{"compound": "hexagonal Cd3S2Se", "space_group": "#186", "method": "PBEsol", "remark": "without LO-TO splitting", "top optical phonon [cm⁻¹]": 290}
{"compound": "CaAl2S4", "space_group": "Cccm", "method": "PET-OMat-S (machine-learned potential)", "volume [Å³ per atom]": 22}
{"compound": "Nb6PdGa", "space_group": "Pm-3", "method": "PET-OMat-S (machine-learned potential)", "shear modulus (Hill average) [GPa]": 49.89, "Young's modulus (Hill average) [GPa]": 135.2, "elastic constant C11 [GPa]": 263.0, "elastic constant C12 [GPa]": 100.9, "elastic constant C44 [GPa]": 35.65, "Poisson's ratio (Hill average)": 0.355}
{"compound": "cubic CaYCdAg intermetallic", "space_group": "#216", "method": "TPSS", "energy of formation [eV per atom]": -0.3}
{"compound": "W2MoNi", "space_group": "P4/mmm", "method": "revTPSS", "density of states within about 0.2 eV of the Fermi level [states/eV per atom]": 0.791, "mean Fermi velocity [10⁵ m/s]": 5.425}
{"compound": "orthorhombic indium gallium phosphide (InGa2P3)", "space_group": "#25", "method": "PET-MAD-S 1.6 (machine-learned potential)", "energy of formation [eV per atom]": -0.5}
{"compound": "orthorhombic ordered Ge0.75Si0.25", "space_group": "#51", "method": "GFN1-xTB (tight binding)", "lowest optical phonon at the zone centre (negative if imaginary) [cm⁻¹]": 53.24}
{"compound": "orthorhombic ordered Hf0.5Ti1.5N", "space_group": "#38", "method": "PBEsol", "density of states within about 0.2 eV of the Fermi level [states/eV per atom]": 0.469}